molybdenum pentoxide (Mo$_2$O$_5$) in Pmmn, #59, at 600 K / r2SCAN+U+rVV10 / frequency at 50% cumulative lattice thermal conductivity 85 cm^-1 / frequency at 90% cumulative lattice thermal conductivity 608 cm^-1